amorphous SiO2 with 4.1 OH per nm², reaction Ru(acac)2(CO)2 → Ru(acac)2(CO)* + CO (Ru(acac)2(CO)2 = bis(acetylacetonato)dicarbonylruthenium) at a full inhibitor layer of (dimethylamino)trimethylsilane (bound by SiMe3(NMe2) + H* → SiC3H9* + C2H7N; 2.8 per nm²), less one molecule per cell,, 1.45 nm² cell; r2SCAN+rVV10 (remark: not checked against measurements; an unconfirmed saddle; crowded by its periodic images; one patch of a glass that a learned potential made; the slab has a lower form); activation barrier from the adsorbed state: 2.09 eV
Si(100) 2×1 with both atoms of every dimer bearing one F, etch step (*Ge)(*Si)(*SiF)SiF + HF(g) → (*Ge)(*Si)SiF2 + *SiHF (HF breaking the Si-Si dimer bond; Ge in place of one of the site's Si neighbours), 1.18 nm² surface cell; rev-vdW-DF2//r2SCAN+rVV10 (remark: r2SCAN+rVV10 missed its lab check on barriers); activation energy from the adsorbed state: 1.46 eV; energy of the TS referenced to the separated reactants: 1.13 eV; reverse barrier: 2.60 eV